## Mn3Co4Ge (space group I4/mmm), biaxial ε_∥ = -0.8%, (100) plane
hybrid DFT (HSE06) results
calculated energy band gap: 0.00 eV

## Ti3MoC2N2 (space group Cmmm)
HISS results
calculated energy band gap: 0.00 eV

## V2Ru5Ir (space group Amm2)
HSEsol results
calculated energy band gap: 0.00 eV

## MgHfSb (space group P4/nmm)
hybrid DFT (HSE06) results
calculated energy band gap: 0.00 eV

## Ga2SiS (space group I-42d)
DD-RSH-CAM results
calculated energy band gap: 2.06 eV

## Ru2RhAg (space group Pmmm)
DFT (PBEsol) results
calculated energy band gap: 0.00 eV

## In4GaP2Sb3 (space group R3m), under biaxial strain of +2% in the (0001) plane, other dimensions fixed
hybrid DFT (HSE06) results
calculated energy band gap: 0.00 eV

## In6Bi2SbTe2Se (space group Cm)
DFT (r2SCAN) results
calculated energy band gap: 0.00 eV

## NbWCN (space group I4_1md)
DFT (r2SCAN) results
calculated energy band gap: 0.00 eV

## HfMo2N (space group Cmmm)
r²SCAN-L results
calculated energy band gap: 0.00 eV

## TiSi (space group P6_3/mmc)
hybrid DFT (HSE06) results
calculated energy band gap: 0.00 eV
measured: TiSi (Pnma): band gap = 0 eV (metallic, no gap)

## D022 NbAl3 (space group I4/mmm)
DFT (LDA) results
calculated energy band gap: 0.00 eV
measured: NbAl3 (phase not stated): band gap = 0 eV (metallic, no gap)

## Ca4SSe3 (space group Cmmm)
hybrid DFT (HSE06) results
calculated energy band gap: 3.06 eV

## Cd5S3Se2 (space group I-4m2), -1% uniaxial strain along [001]
DD-RSH-CAM results
calculated energy band gap: 2.19 eV

## 2H-BaNiO3, biaxial ε_∥ = +2%, (0001) plane
hybrid DFT (HSE06) results
calculated energy band gap: 3.22 eV

## HfZrO4 (space group Pc)
vdW-DF3-opt2 results
calculated energy band gap: 3.92 eV

## B2Al4AsSb5 (space group P3m1)
M06-HF results
calculated energy band gap: 4.76 eV

## Ca2SnO4 (space group I4/mmm)
hybrid DFT (HSE06) results
calculated energy band gap: 4.60 eV
measured: Ca2SnO4 (Pbam): band gap = 5.05 eV

## InScB2N4 (space group I-42m)
DD-RSH-CAM results
calculated energy band gap: 3.63 eV

## ZrNbC (space group P-62m)
rev-vdW-DF2 results
calculated energy band gap: 0.00 eV

## H2HgNCl (space group Pmma), +1% axial strain in the [010] direction
HSE06+D3 results
calculated energy band gap: 3.85 eV

## Cd2MnI5Cl (space group Cm), -3% axial strain in the [100] direction
hybrid DFT (HSE06) results
calculated energy band gap: 2.96 eV

## GaAlN2 (space group R3m)
DFT (LDA) results
calculated energy band gap: 2.85 eV

## Pt2Pd2Mg (space group Immm), lattice parameters set to Pt2Pd2Zn values
r²SCAN-L results
calculated energy band gap: 0.00 eV